Computed values

* ScGaInBN₄ [Pm, #6]: DFT-HSE06 average volume per atom 11.5 A^3/atom
* Au2SnBi [P3m1], on the lattice of Cu2SnBi: optB88-vdW calculated bandgap 0.00 eV
* TiSnSe₄O₁₂ [P1̄, #2]: MACE-MPA-0 (machine-learned potential) (remark: without LO-TO splitting) ω_max(Γ) 816 cm-1
* Ca₂LiIn₃Al₄ [P4̄m2, #115]: rVV10+SOC (remark: doubtful: it includes the strain energy of another functional's geometry) formation energy per atom -0.17 eV per atom
* molybdenum triboride [R3̄m, #166]: DFT-HSE06 DOS near EF (about ±0.2 eV) 0.088 states/eV per atom
* TlGaSSe [P3m1], +0.75% uniaxial strain along [1-100]: HSE06+D3 unit-cell edge length a 3.852 Å, c 8.211 Å, density 6.091 g/cm³, average nearest-neighbor distance 2.518 Å, shortest bond length from Se to its first coordination sphere 2.651 Å, maximum distance from Se to its first-shell neighbors 2.654 Å
* Sc₄AgNi₂Mg [R3̄m, #166]: HISS DOS near EF (about ±0.2 eV) 0.603 states/eV per atom
* cubic perovskite potassium manganese trichloride, biaxially strained by -3% in the (111) plane: r2SCAN+rVV10 (remark: doubtful) directional harmonic mean hole mass ⟨1/mh*⟩⁻¹ 1.093 m_0
* BaAg2SnSe4 [P-42c]: DFT-r2SCAN density 5.806 g/cm³, average nearest-neighbor distance 2.704 Å, unit-cell edge length a 7.192 Å, c 8.710 Å [experimental value: BaAg2SnSe4 (orthorhombic, I222): density = 5.88 g/cm³ (calculated from X-ray cell)]
* LiCuHgSiS₄ [I4̄, #82]: DFT (LDA) lowest Γ-point phonon frequency excluding acoustic modes (imaginary reported as negative) 42.18 cm-1
* Zr₄Ti₂TaBi [Amm2, #38]: DFT-PBEsol DOS near EF (about ±0.2 eV) 1.209 states/eV per atom, VRH shear modulus G 25.56 GPa, E_Hill 71.23 GPa, Poisson's ratio from the Hill-averaged bulk and shear moduli 0.394, polycrystalline longitudinal sound velocity 4.102 km/s, transverse elastic wave velocity in the polycrystal 1.718 km/s
* Ba₂CPNIBr [Pm, #6]: DFT-PBEsol calculated bandgap 2.69 eV
* BaCaMn4As4 [Pm], +2% biaxial strain in the (001) plane, other dimensions held: DFT-HSE06 calculated bandgap 0.00 eV
* C3H5AuClN [P21/m], at 2 GPa: HSE06+D3(BJ) calculated direct band gap 4.466 eV
* In₄P₂BiSb [Pmm2, #25], [100] axis strained uniaxially by -1%: AM05 (remark: doubtful: the k-mesh, or the interpolation on it, may be too coarse) average volume per atom 30.6 A^3/atom
* MgZn5S6 [C222]: DFT-PBEsol transverse elastic wave velocity in the polycrystal 2.818 km/s, Debye temperature from elastic wave velocities 347.7 K
* Ge₄Se₃Te [Pm, #6]: DFT (LDA) me* 0.22 m_0
* Mn₃Pt₂Pd₅ [P4/mmm, #123]: optPBE-vdW net spin moment 1.37 μ_B/atom
* 1T-silicon ditelluride, [11̄00] axis strained uniaxially by -2.4%: DFT (LDA) DOS near EF (about ±0.2 eV) 0.444 states/eV per atom, average vF 5.814 10⁵ m/s, strain energy 2.996 meV atom⁻¹, uniaxial stress σ (positive in tension) -1.201 GPa
* SnGe₄Pb [P3m1, #156]: DFT-r2SCAN calculated bandgap 0.00 eV
* Ba₅Si [P4/mmm, #123]: HSEsol DOS near EF (about ±0.2 eV) 0.965 states/eV per atom
* Bi3SbSeTe5 [R3m], at 1 GPa: HSE06+D3 calculated direct band gap 0.644 eV
* vanadium(III) iodide [C2/m, #12]: r2SCAN+D3(BJ) average volume per atom 35.5 A^3/atom
* LaAu4Sn3 [P4/mmm]: BLYP DOS near EF (about ±0.2 eV) 0.438 states/eV per atom